Calculated properties

Compound; Space group; Method; net magnetization [μB/atom]
trigonal Mg7B; P-3m1; r²SCAN; 0.0